Formula; Method; Remark; Allen-Feldman thermal conductivity at 300 K [W m-1 K-1]; Thermal diffusivity a (T = 300 K) [mm²/s]
amorphous Ge25Ga19Se46Te10; r2SCAN+rVV10; "a learned potential made the glass; this method failed its lab check; its conductivities tend to be low"; 0.194; 0.135
non-crystalline SiO2-MgO (40 mol% MgO, balance SiO2); r2SCAN+rVV10; "a learned potential made the glass; this method failed its lab check; its conductivities tend to be low"; 1.02; 0.487
non-crystalline Al2O3-ZnO-SiO2 (39.9 mol% Al2O3 and 8.4 mol% SiO2, balance ZnO); r2SCAN+rVV10; "a learned potential made the glass; this method failed its lab check; its conductivities tend to be low"; 0.976; 0.395
non-crystalline SiO2-BaO (29 mol% BaO, balance SiO2); r2SCAN+rVV10; "a learned potential made the glass; this method failed its lab check; its conductivities tend to be low"; 0.598; 0.341
amorphous Si62B22C10N6 at 2.080 g/cm³; r2SCAN+rVV10; "a learned potential made the glass; this method failed its lab check; its conductivities tend to be low"; 0.676; 0.404
non-crystalline Bi2O3-PbO (46 mol% Bi2O3, balance PbO); r2SCAN+rVV10; "a learned potential made the glass; this method failed its lab check; its conductivities tend to be low"; 0.388; 0.213
non-crystalline ZrO2-Ta2O5-SiO2-Nb2O5 (16.2 mol% Ta2O5, 12 mol% SiO2 and 3.6 mol% Nb2O5, balance ZrO2); r2SCAN+rVV10; "a learned potential made the glass; this method failed its lab check; its conductivities tend to be low"; 0.834; 0.358
non-crystalline HfO2-Al2O3 (26.6 mol% Al2O3, balance HfO2); r2SCAN+rVV10; "a learned potential made the glass; this method failed its lab check; its conductivities tend to be low"; 0.898; 0.345
amorphous B41Al40Si19 oxide; r2SCAN+rVV10; "a learned potential made the glass; this method failed its lab check; its conductivities tend to be low"; 0.878; 0.437
amorphous Al71Si15Ca14 oxide; r2SCAN+rVV10; "a learned potential made the glass; this method failed its lab check; its conductivities tend to be low"; 1.18; 0.525
non-crystalline Ge30Se27Te43; r2SCAN+rVV10; "a learned potential made the glass; this method failed its lab check; its conductivities tend to be low"; 0.130; 0.107
non-crystalline Si0.61Y0.39OxNy (N/(N+O) = 0.57); r2SCAN+rVV10; "a learned potential made the glass; this method failed its lab check; its conductivities tend to be low"; 0.843; 0.400
amorphous Al32Ta7Te61 oxide; r2SCAN+rVV10; "a learned potential made the glass; this method failed its lab check; its conductivities tend to be low"; 0.551; 0.266
non-crystalline HfO2-Y2O3 (25 mol% Y2O3, balance HfO2); r2SCAN+rVV10; "a learned potential made the glass; this method failed its lab check; its conductivities tend to be low"; 0.856; 0.346
amorphous Si66H34 at 2.067 g/cm³; r2SCAN+rVV10; "a learned potential made the glass; this method failed its lab check; its conductivities tend to be low"; 0.527; 0.299
amorphous Al50Si20Hf18La12 oxide; r2SCAN+rVV10; "a learned potential made the glass; this method failed its lab check; its conductivities tend to be low"; 0.869; 0.375
amorphous Ga63Zn32Sn5 oxide; r2SCAN+rVV10; "a learned potential made the glass; this method failed its lab check; its conductivities tend to be low"; 0.806; 0.314
non-crystalline Si0.93Ca0.07OxNy (N/(N+O) = 0.51); r2SCAN+rVV10; "a learned potential made the glass; this method failed its lab check; its conductivities tend to be low"; 1.06; 0.556
non-crystalline In2O3-ZnO-Ga2O3-SnO2 (33.1 mol% ZnO, 9.4 mol% SnO2 and 7.1 mol% Ga2O3, balance In2O3); r2SCAN+rVV10; "a learned potential made the glass; this method failed its lab check; its conductivities tend to be low"; 0.817; 0.320
amorphous Ta52Ti48 oxide; r2SCAN+rVV10; "a learned potential made the glass; this method failed its lab check; its conductivities tend to be low"; 0.806; 0.338
non-crystalline Ta2O5-SiO2-ZrO2 (34.2 mol% SiO2 and 28.8 mol% ZrO2, balance Ta2O5); r2SCAN+rVV10; "a learned potential made the glass; this method failed its lab check; its conductivities tend to be low"; 0.672; 0.317
non-crystalline As6Se94; r2SCAN+rVV10; "a learned potential made the glass; this method failed its lab check; its conductivities tend to be low"; 0.136; 0.107
non-crystalline Nb2O5-TiO2-Ga2O3 (42.5 mol% TiO2 and 11.8 mol% Ga2O3, balance Nb2O5); r2SCAN+rVV10; "a learned potential made the glass; this method failed its lab check; its conductivities tend to be low"; 0.842; 0.370
non-crystalline HfO2-Y2O3-Al2O3-TiO2 (22.7 mol% Y2O3, 7.8 mol% TiO2 and 7.1 mol% Al2O3, balance HfO2); r2SCAN+rVV10; "a learned potential made the glass; this method failed its lab check; its conductivities tend to be low"; 0.844; 0.340
non-crystalline La2O3-HfO2-Y2O3-Ta2O5 (33.3 mol% HfO2, 13.3 mol% Y2O3 and 11.7 mol% Ta2O5, balance La2O3); r2SCAN+rVV10; "a learned potential made the glass; this method failed its lab check; its conductivities tend to be low"; 0.746; 0.333
non-crystalline Si0.61Ca0.39OxNy (N/(N+O) = 0.45); r2SCAN+rVV10; "a learned potential made the glass; this method failed its lab check; its conductivities tend to be low"; 0.937; 0.456
non-crystalline Ge32Sb15Te53; r2SCAN+rVV10; "a learned potential made the glass; this method failed its lab check; its conductivities tend to be low"; 0.167; 0.133
non-crystalline SnO2-Ga2O3-ZnO (15.5 mol% ZnO and 10.5 mol% Ga2O3, balance SnO2); r2SCAN+rVV10; "a learned potential made the glass; this method failed its lab check; its conductivities tend to be low"; 0.843; 0.332
non-crystalline Si0.85Ti0.15O2; r2SCAN+rVV10; "a learned potential made the glass; this method failed its lab check; its conductivities tend to be low"; 0.890; 0.528
non-crystalline In0.86Zn0.14O1.43; r2SCAN+rVV10; "a learned potential made the glass; this method failed its lab check; its conductivities tend to be low"; 0.803; 0.318
non-crystalline Ta2O5-HfO2-Al2O3 (30.2 mol% Ta2O5 and 13.7 mol% Al2O3, balance HfO2); r2SCAN+rVV10; "a learned potential made the glass; this method failed its lab check; its conductivities tend to be low"; 0.741; 0.312
non-crystalline In2O3-ZnO-SiO2 (36.2 mol% ZnO and 18.8 mol% SiO2, balance In2O3); r2SCAN+rVV10; "a learned potential made the glass; this method failed its lab check; its conductivities tend to be low"; 0.707; 0.290